PBEsol on HSE06 bands with spin–orbit coupling run on α-SnSe (space group Pnma), electrons finished: a-axis drift mobility (300 K) = 220 cm² V⁻¹ s⁻¹, drift mobility μ_b along b at room temperature = 450 cm² V⁻¹ s⁻¹, carrier drift mobility in the c direction at room temperature = 410 cm² V⁻¹ s⁻¹
PBEsol on HSE06 bands run on hexagonal La2O3, conduction electrons (remark: The power factor isn't converged with the carriers' mesh of wavevectors) finished: a-axis drift mobility (300 K) = 13 cm² V⁻¹ s⁻¹, carrier drift mobility in the c direction at room temperature = 15 cm² V⁻¹ s⁻¹
PBEsol on HSE06 bands with spin–orbit coupling run on 4H-SiC, holes finished: drift mobility μ_d at room temperature = 120 cm² V⁻¹ s⁻¹, weighted mobility μ_w at room temperature = 340 cm² V⁻¹ s⁻¹, diffusivity at room temperature = 3.1 cm²/s, momentum scattering time (300 K) = 90 fs, percentage of resistivity due to acoustic-phonon scattering, rounded to the nearest 5 percent = 40, m*_cond(300 K) = 1.3 mₑ
PBEsol on HSE06 bands with spin–orbit coupling run on cubic ordered Mg0.25Cd0.75Te (space group P-43m), conduction electrons finished: drift mobility μ_d at room temperature = 800 cm² V⁻¹ s⁻¹, weighted mobility μ_w at room temperature = 36 cm² V⁻¹ s⁻¹, diffusivity at room temperature = 21 cm²/s, momentum scattering time (300 K) = 61 fs, percentage of resistivity due to acoustic-phonon scattering, rounded to the nearest 5 percent = 0.00, m*_cond(300 K) = 0.13 mₑ
PBEsol on HSE06 bands with spin–orbit coupling run on wurtzite BeO, holes (remark: Along at least one direction, the mobility isn't converged; The power factor isn't converged with the carriers' mesh of wavevectors) finished: a-axis drift mobility (300 K) = 57 cm² V⁻¹ s⁻¹, carrier drift mobility in the c direction at room temperature = 160 cm² V⁻¹ s⁻¹
PBEsol on HSE06 bands run on wurtzite BP, conduction electrons finished: a-axis drift mobility (300 K) = 2900 cm² V⁻¹ s⁻¹, carrier drift mobility in the c direction at room temperature = 5100 cm² V⁻¹ s⁻¹
PBEsol on HSE06 bands run on hexagonal LiNbO2 (space group P63/mmc), holes finished: a-axis drift mobility (300 K) = 140 cm² V⁻¹ s⁻¹, carrier drift mobility in the c direction at room temperature = 52 cm² V⁻¹ s⁻¹
PBEsol on HSE06 bands with spin–orbit coupling run on cinnabar-type HgO, holes finished: a-axis drift mobility (300 K) = 6.5 cm² V⁻¹ s⁻¹, carrier drift mobility in the c direction at room temperature = 9.0 cm² V⁻¹ s⁻¹
PBEsol on HSE06 bands with spin–orbit coupling run on CdSiP2 chalcopyrite, conduction electrons finished: drift mobility μ_d at room temperature = 520 cm² V⁻¹ s⁻¹, weighted mobility μ_w at room temperature = 110 cm² V⁻¹ s⁻¹, diffusivity at room temperature = 13 cm²/s, momentum scattering time (300 K) = 100 fs, percentage of resistivity due to acoustic-phonon scattering, rounded to the nearest 5 percent = 20, m*_cond(300 K) = 0.36 mₑ
PBEsol on HSE06 bands with spin–orbit coupling run on geikielite (MgTiO3), holes (remark: At their thermal speed the carriers would travel less than 0.5 nm between collisions, so transport in bands, which the calculation assumes, doesn't hold) finished: a-axis drift mobility (300 K) = 3.1 cm² V⁻¹ s⁻¹, carrier drift mobility in the c direction at room temperature = 2.5 cm² V⁻¹ s⁻¹
PBEsol on HSE06 bands run on tetragonal ZrSiO4 (space group I41/amd), conduction electrons finished: drift mobility μ_d at room temperature = 5.2 cm² V⁻¹ s⁻¹, weighted mobility μ_w at room temperature = 170 cm² V⁻¹ s⁻¹, diffusivity at room temperature = 0.13 cm²/s, momentum scattering time (300 K) = 9.0 fs, percentage of resistivity due to acoustic-phonon scattering, rounded to the nearest 5 percent = 5, m*_cond(300 K) = 3.1 mₑ
PBEsol on HSE06 bands run on ilmenite-type ZnTiO3, holes (remark: Along at least one direction, the mobility isn't converged; The power factor isn't converged with the carriers' mesh of wavevectors) finished: a-axis drift mobility (300 K) = 12 cm² V⁻¹ s⁻¹, carrier drift mobility in the c direction at room temperature = 12 cm² V⁻¹ s⁻¹
PBEsol on HSE06 bands with spin–orbit coupling run on 3R-InSe, holes finished: drift mobility μ_d at room temperature = 150 cm² V⁻¹ s⁻¹, weighted mobility μ_w at room temperature = 67 cm² V⁻¹ s⁻¹, diffusivity at room temperature = 3.9 cm²/s, momentum scattering time (300 K) = 29 fs, percentage of resistivity due to acoustic-phonon scattering, rounded to the nearest 5 percent = 15, m*_cond(300 K) = 0.33 mₑ
PBEsol on HSE06 bands with spin–orbit coupling run on Ga4AsP3 (space group P-43m), holes finished: drift mobility μ_d at room temperature = 330 cm² V⁻¹ s⁻¹, weighted mobility μ_w at room temperature = 220 cm² V⁻¹ s⁻¹, diffusivity at room temperature = 8.5 cm²/s, momentum scattering time (300 K) = 88 fs, percentage of resistivity due to acoustic-phonon scattering, rounded to the nearest 5 percent = 25, m*_cond(300 K) = 0.47 mₑ
PBEsol on HSE06 bands with spin–orbit coupling run on zinc-blende ZnTe, conduction electrons finished: drift mobility μ_d at room temperature = 1300 cm² V⁻¹ s⁻¹, weighted mobility μ_w at room temperature = 54 cm² V⁻¹ s⁻¹, diffusivity at room temperature = 34 cm²/s, momentum scattering time (300 K) = 95 fs, percentage of resistivity due to acoustic-phonon scattering, rounded to the nearest 5 percent = 5, m*_cond(300 K) = 0.13 mₑ
PBEsol on HSE06 bands with spin–orbit coupling run on cristobalite-like GeSe2 (space group I-42d), holes finished: drift mobility μ_d at room temperature = 61 cm² V⁻¹ s⁻¹, weighted mobility μ_w at room temperature = 40 cm² V⁻¹ s⁻¹, diffusivity at room temperature = 1.6 cm²/s, momentum scattering time (300 K) = 23 fs, percentage of resistivity due to acoustic-phonon scattering, rounded to the nearest 5 percent = 10, m*_cond(300 K) = 0.66 mₑ
PBEsol on HSE06 bands with spin–orbit coupling run on hexagonal CdSe, conduction electrons finished: drift mobility μ_d at room temperature = 1000 cm² V⁻¹ s⁻¹, weighted mobility μ_w at room temperature = 40 cm² V⁻¹ s⁻¹, diffusivity at room temperature = 26 cm²/s, momentum scattering time (300 K) = 71 fs, percentage of resistivity due to acoustic-phonon scattering, rounded to the nearest 5 percent = 0.00, m*_cond(300 K) = 0.12 mₑ
PBEsol on HSE06 bands run on monoclinic ZrSe3 (space group P21/m), conduction electrons (remark: Along at least one direction, the mobility isn't converged) finished: drift mobility μ_d at room temperature = 52 cm² V⁻¹ s⁻¹, weighted mobility μ_w at room temperature = 56 cm² V⁻¹ s⁻¹, diffusivity at room temperature = 1.3 cm²/s, momentum scattering time (300 K) = 12 fs, m*_cond(300 K) = 0.40 mₑ, all-valley density-of-states mass m_DOS at room temperature = 1.0 mₑ
PBEsol on HSE06 bands run on cubic ordered ZnSe0.875S0.125 (space group F-43m), conduction electrons finished: drift mobility μ_d at room temperature = 680 cm² V⁻¹ s⁻¹, weighted mobility μ_w at room temperature = 37 cm² V⁻¹ s⁻¹, diffusivity at room temperature = 18 cm²/s, momentum scattering time (300 K) = 59 fs, percentage of resistivity due to acoustic-phonon scattering, rounded to the nearest 5 percent = 0.00, m*_cond(300 K) = 0.15 mₑ
PBEsol on HSE06 bands with spin–orbit coupling run on LiNbO3-type ZnSnO3, holes (remark: At their thermal speed the carriers would travel less than 0.5 nm between collisions, so transport in bands, which the calculation assumes, doesn't hold) finished: a-axis drift mobility (300 K) = 2.8 cm² V⁻¹ s⁻¹, carrier drift mobility in the c direction at room temperature = 1.8 cm² V⁻¹ s⁻¹
PBEsol on HSE06 bands with spin–orbit coupling run on chalcopyrite MgGeAs2, holes finished: a-axis drift mobility (300 K) = 390 cm² V⁻¹ s⁻¹, carrier drift mobility in the c direction at room temperature = 890 cm² V⁻¹ s⁻¹
PBEsol on HSE06 bands with spin–orbit coupling run on wurtzite MgTe (space group P63mc), holes finished: a-axis drift mobility (300 K) = 28 cm² V⁻¹ s⁻¹, carrier drift mobility in the c direction at room temperature = 31 cm² V⁻¹ s⁻¹
PBEsol on HSE06 bands with spin–orbit coupling run on stannite Cu2ZnGeS4, holes finished: a-axis drift mobility (300 K) = 80 cm² V⁻¹ s⁻¹, carrier drift mobility in the c direction at room temperature = 100 cm² V⁻¹ s⁻¹
PBEsol on HSE06 bands run on cubic ordered ZnSe0.75S0.25 (space group P-43m), conduction electrons finished: drift mobility μ_d at room temperature = 630 cm² V⁻¹ s⁻¹, weighted mobility μ_w at room temperature = 37 cm² V⁻¹ s⁻¹, diffusivity at room temperature = 16 cm²/s, momentum scattering time (300 K) = 58 fs, percentage of resistivity due to acoustic-phonon scattering, rounded to the nearest 5 percent = 0.00, m*_cond(300 K) = 0.16 mₑ